Calculated properties

[HSEsol] rutile TiO₂ [P4₂/mnm], uniaxial strain ∥ [001]: +2%, transverse dimensions constant: calculated min. direct gap = 3.224 eV; vs measured: unstrained TiO2 (rutile, P42/mnm): smallest direct gap 3.2 eV
[rVV10] InGa₃Te₄ [P3m1], uniaxially strained by +1.5% along [11̄00]: V/N = 33.1 Å³/atom
[rev-vdW-DF2] BaSiS₂F₂ [Pmn2₁], using the PbSiS₂F₂ cell parameters: calculated band gap = 2.16 eV
[DFT-r2SCAN] Ti2Si3C5 [R3m], +0.8% uniaxial strain along [1-100]: V/N = 11.5 Å³/atom
[PBEsol+D3] MgZn3O4 [P3m1], +1.6% biaxial strain in the (0001) plane, other dimensions held: reciprocal of the direction-averaged inverse hole effective mass = 0.655 m_e, elastic strain energy = 6.003 meV atom⁻¹, average of the two in-plane principal stresses (tension taken as positive) = 4.921 GPa
[PET-OMAD-S (machine-learned potential)] InB₂N₃, two-dimensional crystal, +3% in-plane uniaxial strain perpendicular to the shortest lattice vector, other dimensions fixed: elastic strain energy = 18.80 meV atom⁻¹, uniaxial membrane stress (negative in compression) = 5.641 N/m
[optB88-vdW] In₂GaAl₃P₆ [P4̄m2]: reciprocal of the direction-averaged inverse hole effective mass = 0.269 m_e
[DFT-r2SCAN] Cu₅CoSn₂ [Pmm2], at 2.5 GPa: V/N = 13.4 Å³/atom